- B3 BeTe, +1.2% uniaxial strain along [110]: DFT-r2SCAN hole mass (harmonic mean over directions) 0.293 m_e, energy relative to the unstrained cell 1.066 meV/atom, uniaxial stress, positive in tension 1.244 GPa
- SiTe (No. 36), -0.75% uniaxial strain along [001]: TASK hole mass (harmonic mean over directions) 0.674 m_e
- GeSe2 (I-42d), at 2 GPa: DFT-r2SCAN hole mass (harmonic mean over directions) 0.413 m_e
- Ti3Pt2NiSi3 (No. 156), +2% uniaxial strain along [11-20], other dimensions held: AK13 hole mass (harmonic mean over directions) 0.944 m_e
- Mn2GeSe4 (I-42m): DFT (LDA) (remark: doubtful) hole mass (harmonic mean over directions) 1.304 m_e
- Tl4CdHgSi2S8 (No. 111): DFT (LDA) hole mass (harmonic mean over directions) 0.830 m_e
- Cd4SnSiO8 (No. 10), at 4.5 GPa: DFT-r2SCAN (remark: doubtful) hole mass (harmonic mean over directions) 5.185 m_e
- Mg2Cd5S7 (No. 160): DFT-r2SCAN hole mass (harmonic mean over directions) 0.537 m_e
- V2O5 (No. 139): DFT-r2SCAN hole mass (harmonic mean over directions) 1.893 m_e
- CsBrCl2 (No. 194), +3% biaxial strain in the (0001) plane, other dimensions held: GLLB-SC (remark: doubtful) hole mass (harmonic mean over directions) 3.214 m_e
- CsAlS2 (No. 166): LAK hole mass (harmonic mean over directions) 0.796 m_e
- NaYIn2I6 (R3): DFT-r2SCAN (remark: doubtful) hole mass (harmonic mean over directions) 1.878 m_e
- La2NiZnO6 (No. 12): DFT-r2SCAN (remark: doubtful) hole mass (harmonic mean over directions) 1.145 m_e
- NaAs3O4I2 (No. 38), at 4 GPa: DFT-r2SCAN hole mass (harmonic mean over directions) 0.538 m_e
- Sr3SiO (No. 62), +1.2% biaxial strain in the (001) plane: DFT-r2SCAN hole mass (harmonic mean over directions) 0.247 m_e, energy relative to the unstrained cell 2.032 meV/atom, mean in-plane stress, positive in tension 1.103 GPa
- Ca3Ti2O7 (No. 44): DFT-PBEsol hole mass (harmonic mean over directions) 1.394 m_e
- YGaAl2N4 (C2/m): DFT-HSE06 (remark: doubtful) hole mass (harmonic mean over directions) 0.479 m_e
- Ca4Zr4O11 (No. 38): DFT-r2SCAN (remark: doubtful) hole mass (harmonic mean over directions) 1.452 m_e
- Cu2GeSn3O6 (Cm): DFT-r2SCAN (remark: doubtful: the gap is so narrow that the bands may be inverted) hole mass (harmonic mean over directions) 2.737 m_e
- Tl2PdF3I (Amm2): DFT-r2SCAN (remark: doubtful) hole mass (harmonic mean over directions) 0.845 m_e
- Sn3GeO8 (No. 47), -1% biaxial strain in the (010) plane: DFT-PBEsol hole mass (harmonic mean over directions) 1.478 m_e, energy relative to the unstrained cell 4.096 meV/atom, mean in-plane stress, positive in tension -5.352 GPa
- CaTaNO2 (No. 74): mBJ hole mass (harmonic mean over directions) 0.486 m_e
- La2Hf2O7 (No. 4), on the lattice of La2Ti2O7: DFT-PBEsol (remark: doubtful: two programs disagree under PBEsol) hole mass (harmonic mean over directions) 2.328 m_e
- Yb4Sb2O (No. 139): DFT-PBEsol (remark: 4f levels left out) hole mass (harmonic mean over directions) 0.182 m_e, median energy of the optical transitions 3.258 eV